DFT results

r²SCAN run on In2Al4PSb5 [P1], neutral In-on-Al antisite (site 4 of 4), 24-atom cell, from the pure elements finished: formation enthalpy = 0.24 eV
MACE-MPA-0 (machine-learned potential) run on Ru4 Sn6 Y1 [I-42m, No. 121] finished: volume per atom = 21.4 Å^3/atom
GGA-PBEsol run on In6P5As [Pm], S substituting for P (site 2 of 5), 1 in 10 finished: substitutional energy = -0.05 eV
GGA-PBEsol run on Te1 Ti3 [Pm-3n, No. 223], neutral vacancy on the Ti sublattice, in the titanium-rich limit, using a cell of 32 atoms finished: formation enthalpy = 1.30 eV
PBEsol+DMFT run on Co2 Cs1 Se2 [I4/mmm, No. 139], Zn atom occupying a Co lattice site, doped with 25% zinc finished: largest screened d-shell local moment in the paramagnetic phase = 1.936 Bohr magnetons, largest instantaneous d-electron local moment = 2.046 Bohr magnetons
revTPSS run on Cl6 K1 Li1 Pd1 [P312, No. 149], neutral Ar at an interstitial site, 27-atom supercell, elemental reference states (remark: doubtful: it includes the strain energy of another functional's geometry) finished: formation enthalpy = 0.58 eV
GGA-PBEsol run on C7 Ta4 V3 [R-3m, No. 166] finished: elastic modulus C33 = 561.9 GPa, elastic modulus C44 = 249.0 GPa, Voigt-Reuss-Hill Poisson ratio ν_VRH = 0.227
HSE run on Bi1 In1 S2, film with its surfaces parallel to the (100) planes, thickness: approx. 12 Å, indexing: ordered cell finished: calculated band gap = 0.00 eV
HSE run on Cd3 Te4 Zn1 [Pmc21, No. 26], (010) surface, 15.6-Å-thick slab finished: average nearest-neighbor distance = 2.753 Å, z_max − z_min of the slab's atomic positions = 13.39 Å, minimum interatomic distance = 2.686 Å
HSE run on Bi1 In1 [Pmmn, No. 59], (010) surface, 8.5-Å-thick slab (remark: doubtful) finished: electron work function = 4.46 eV
MACE-MPA-0 (machine-learned potential) run on Al1 Ni1 P1 [F-43m, No. 216], (110) surface, 3.8-Å-thick slab finished: γ_surf = 1.06 J/m^2
N12 run on Cl1 Cs1 H1 O1 Rb1 [Cm, No. 8], (010) surface, 10.8-Å-thick slab finished: ionization potential (IP) = 3.64 eV
DD-RSH-CAM run on Mn2SCl2 [C2/m], neutral S-on-Cl antisite, 30-atom cell finished: calculated maximum gap around the Fermi energy = 3.198 eV, calculated gap between the highest occupied and lowest unoccupied levels = 1.415 eV, net spin magnetization integrated over the cell = 1 Bohr magnetons, largest single-site spin moment (m_max) = 4.653 Bohr magnetons
r²SCAN run on Ga2 Mg1 Zn3 [Immm, No. 71] finished: average DOS within approximately ±0.4 eV of the Fermi level = 0.257 states/eV per atom
r²SCAN run on Ge2 Ir1 Mg4 Rh1 [P-6m2, No. 187], Si atom occupying a Ge lattice site (next to 3 Ir), sublattice concentration 1/8 finished: lattice parameter along the a axis = 4.252 Å, unit cell dimension c = 8.790 Å, average distance from the dopant site to its 3 nearest neighbors = 2.400 Å, ΔV/V (per-atom volumes) = -0.493 %
r2SCAN+SOC run on V4GaC2 [Cmcm], Cd substituting for Ga, 1 in 6 finished: average DOS within approximately ±0.4 eV of the Fermi level = 0.603 states/eV per atom
HSEsol run on Rh1 Ti2 [I4/mmm, No. 139], In atom occupying a Rh lattice site, doped with 11.1% indium finished: average DOS within approximately ±0.4 eV of the Fermi level = 0.393 states/eV per atom
HSE run on C2 N3 Ti8 [C2/m, No. 12], neutral vacancy on the Ti sublattice (next to 1 C and 3 N), 26-atom supercell, elemental reference states (remark: doubtful: it includes the strain energy of another functional's geometry) finished: formation enthalpy = 4.08 eV
PBE0 run on Cd3 Mg1 S2 Se4 Zn2 [Cm, No. 8] finished: calculated band gap = 2.74 eV
HSE12 run on CmCl3 [P63/m, No. 176], (10-10) surface, 19.1-Å-thick slab finished: largest single-site spin moment (m_max) = 6.794 Bohr magnetons
evGW@r2SCAN run on Al3 Ga2 In1 N6 [P1, No. 1] finished: photon energy at which the absorption coefficient reaches 10 μm⁻¹ = 4.843 eV, power reflection coefficient at 589 nm = 13.29 %, real part of the complex refractive index at 589 nm = 2.147, Im(ñ) at 589 nm = 0.000, real part of the complex refractive index at 193 nm = 2.628, Im(ñ) at 193 nm = 0.431
MACE-MPA-0 (machine-learned potential) run on Al2 Co1 Cu8 Pt3 [Pm, No. 6] finished: polycrystalline transverse sound velocity = 2.339 km/s, elastic Debye temperature θD = 329.0 K
MACE-MPA-0 (machine-learned potential) run on B1 Ni6 Y2 [Fm-3m, No. 225] (remark: doubtful: the cell is unstable against strain in DFT) finished: Hill shear modulus = 34.21 GPa, E_Hill = 94.10 GPa, elastic modulus C11 = 177.7 GPa, elastic modulus C12 = 99.96 GPa, elastic modulus C44 = 31.42 GPa, Voigt-Reuss-Hill Poisson ratio ν_VRH = 0.375
rVV10 run on Hg1 Po1 Se2 [C2/m, No. 12], 2D sheet, 1-layer-thick film finished: electron effective mass = 0.34 mₑ
r²SCAN run on Au1 Cu4 Pd2 Sn1 [Amm2, No. 38] finished: E_form = -0.17 eV per atom
r²SCAN run on ThCrS3 [Pnma], (001) surface, 8.8 Å film (remark: not the ground state) finished: total magnetic moment per atom = 0.80 μ_B/atom
HSE06+BSE run on Cs3ScF6 [Fm-3m] finished: Eb (lowest direct exciton) = 2.276 eV, optical gap (lowest bright exciton) = 6.215 eV, n_BSE(589 nm) = 1.599
GGA-PBEsol run on GdBiS3 [Cm] finished: density ρ = 5.398 g/cm^3, average nearest-neighbor distance = 2.605 Å, lattice parameter along the a axis = 10.39 Å, lattice parameter b = 10.16 Å, unit cell dimension c = 5.391 Å, lattice angle β of the conventional cell = 91.54 degrees
GGA-PBEsol run on In7 Mg1 [Fm-3m, No. 225], neutral vacancy on the In sublattice (next to 10 In and 2 Mg), 32 atoms per supercell (remark: doubtful) finished: average DOS within approximately ±0.4 eV of the Fermi level = 0.496 states/eV per atom
SOGGA run on Co4 Hf2 Si4 Zr1 [Immm, No. 71], neutral H at an interstitial site, 33-atom supercell, elemental reference states (remark: doubtful: it includes the strain energy of another functional's geometry) finished: formation enthalpy = -0.19 eV
HSE run on Mo1 W1, film with its surfaces parallel to the (111) planes, ≈7 Å thick, W → Ru substitution at the outermost W sites finished: electron work function = 4.51 eV
HSE run on Cd5 S3 Se3 Zn1 [Cm, No. 8], neutral vacancy on the Cd sublattice (site 2 of 5), 24 atoms per supercell (remark: doubtful) finished: net spin magnetization integrated over the cell = 2 Bohr magnetons